Mg$_{3}$Pt$_{12}$Sc [P4/mmm, tetragonal], neutral Mg on the Pt site (site 3 of 5), 32-atom simulation cell, with respect to the elemental phases; SevenNet-l3i5 (machine-learned potential); defect formation enthalpy ΔH$_{f}$: -0.75 eV
As$_{5}$Ga$_{2}$In$_{4}$P [Pm, monoclinic], neutral As vacancy (site 3 of 5), 24-atom host supercell; DFT (r2SCAN) (remark: doubtful); net μ$_{spin}$ per cell: 0.409 Bohr magnetons; maximum local spin moment: 0.050 Bohr magnetons
BaLiP [P-6m2, hexagonal], neutral P vacancy, 54-atom simulation cell, with respect to the elemental phases; DFT (PBEsol); defect formation enthalpy ΔH$_{f}$: 3.37 eV
Al$_{4}$Ga$_{2}$P$_{3}$Sb$_{3}$ [Pm, monoclinic], neutral P self-interstitial, 48-atom simulation cell, with respect to the elemental phases; PET-MAD-S 1.6 (machine-learned potential); defect formation enthalpy ΔH$_{f}$: 2.21 eV
BiO$_{6}$Sr$_{3}$ [R-3, rhombohedral], Sn incorporated on the Bi sublattice (site 2 of 2), site fraction 1/4; DFT (r2SCAN); density of states within about 0.4 eV of the Fermi energy: 0.994 states/eV per atom
Co$_{2}$CuO$_{4}$Pt [P2/m, monoclinic]; OFR2 (remark: doubtful: it includes the strain energy of another functional's geometry); mixing enthalpy with respect to R-3m PtCoO$_{2}$ and R-3m CuCoO$_{2}$: 23.74 meV per atom
pyrite-type GeN$_{2}$ (001) surface, slab thickness = 7.0 Å; DFT-LDA; CBM depth below vacuum: 4.22 eV
Mo$_{4}$N$_{8}$RuTi$_{3}$ [Cm, monoclinic], neutral N vacancy (site 5 of 8), 32-atom host supercell; DFT (r2SCAN); density of states within about 0.4 eV of the Fermi energy: 0.402 states/eV per atom
Sr2SI2 [C2/m]; rVV10; atomic volume: 36.9 Å3/atom
double perovskite Cs2NaFeCl6 [Fm-3m], neutral Cs interstitial, 30-atom cell, from the pure elements; hybrid DFT (HSE06) (remark: doubtful: it includes the strain energy of another functional's geometry); defect formation enthalpy ΔH$_{f}$: 0.00 eV
O$_{6}$TaTi$_{2}$ (001) surface [P4$_{2}$/mnm, tetragonal], slab thickness = 8.9 Å; DFT (r2SCAN); maximum local spin moment: 0.486 Bohr magnetons
Ge$_{2}$Si$_{7}$Sn$_{3}$ [P3m1, trigonal], Al incorporated on the Si sublattice (site 7 of 7), site fraction 1/21; SG4; energy of substitution: 0.64 eV
Ca2Ge3O8 [C2/m], (110) surface, 5.1 Å film; hybrid DFT (HSE06); ionisation energy: 8.04 eV
BaCoNd$_{2}$O$_{5}$ [Immm, orthorhombic]; PBEsol+DMFT; largest screened d-shell local moment in the paramagnetic phase: 2.802 Bohr magnetons; max. instantaneous d moment: 2.848 Bohr magnetons
Fe$_{4}$Pt$_{5}$ (110) surface [I4/mmm, tetragonal], slab thickness = 11.4 Å; DFT (r2SCAN); total magnetic moment per atom: 1.70 μB per atom
ScSe$_{2}$Y [P4/mmm, tetragonal], Te incorporated on the Se sublattice (next to 2 Sc and 4 Y), site fraction 1/16; SOGGA; energy of substitution: 1.30 eV